Computed values

Q: What does r²SCAN give for orthorhombic NaSrBN₂ [Aem2]?
A: The volumetric mass density is 3.20 g/cm^3, the energy above the convex hull of competing phases is 35 meV per atom and the cohesive energy E_c is 4.77 eV/atom.